Computed values

1. tetragonal TiTa4Re5 (space group P4/mmm, #123): GGA-PBEsol (remark: without LO-TO splitting) highest zone-center phonon frequency 325 cm⁻¹
2. trigonal TiMn2Se6 (space group P-3m1, #164), at 4 GPa: r²SCAN+rVV10 change in volume -8.588 %
3. Hf2VIn (space group P4/mmm), +0.5% biaxial strain in the (001) plane: optB88-vdW density of states within about 0.2 eV of the Fermi level 1.092 states/eV per atom, mean Fermi velocity 2.771 10⁵ m/s
4. tetragonal CoNi4Ag3 (space group P4mm, #99), +3% biaxial strain in the (100) plane, other dimensions held: r²SCAN density of states within about 0.2 eV of the Fermi level 0.823 states/eV per atom, spin polarisation near the Fermi level -62.62 %, largest spin moment on one atom 2.069 μB
5. monoclinic CoCu6Al7 (space group P2/m, #10), -0.75% biaxial strain in the (001) plane: GGA-PBEsol energy relative to the unstrained cell 0.757 meV/atom, mean in-plane stress, positive in tension -1.445 GPa
6. monoclinic Ti2InTe4 (space group P2/m, #10), on the lattice of Zr2InTe4: r²SCAN elastic Debye temperature 162.9 K
7. dehydroxylated pyrophyllite (Al2Si4O11) (space group P-1): r²SCANh calculated smallest direct gap 5.872 eV
8. monoclinic MgCd2SSe2 (space group Cm, #8): GGA-PBEsol formation energy -0.82 eV per atom
9. BaNiF6 (space group R-3m), +4.5% biaxial strain in the (0001) plane: HSE lattice constant a 7.699 Å, lattice constant c 6.870 Å, density 4.379 g/cm³, mean distance to the nearest neighbour 1.903 Å, shortest distance from Ba to its first shell of neighbours 2.779 Å, longest distance from Ba to its first shell of neighbours 3.014 Å
10. MnCoAl (space group I4mm), on the lattice of MnCoGa: r²SCAN calculated band gap 0.00 eV
11. rhombohedral MgHg6Te7 (space group R3m, #160): PET-MAD-S 1.6+D3(BJ) (machine-learned potential) (remark: without LO-TO splitting) highest zone-center phonon frequency 269 cm⁻¹
12. Ta3GeN (space group Cmcm): PET-OMat-S (machine-learned potential) bulk modulus 221 GPa
13. triclinic C8H8Fe2N8O4S2 (space group P-1, #2): PET-OMat-S+D3(BJ) (machine-learned potential) (remark: doubtful: a label or description may not fit the structure that was computed) lowest optical phonon at the zone centre (negative if imaginary) -114.2 cm⁻¹
14. monoclinic Cu2ZnSiS3Te (space group Cc, #9): r²SCAN calculated band gap 0.53 eV
15. tetragonal PrAuAl3 (space group I4mm, #107): PET-OMat-S (machine-learned potential) bulk modulus 86 GPa
16. rhombohedral BiInTe3 (space group R3m, #160): WC (remark: doubtful: it includes the strain energy of another functional's geometry) formation energy -0.22 eV per atom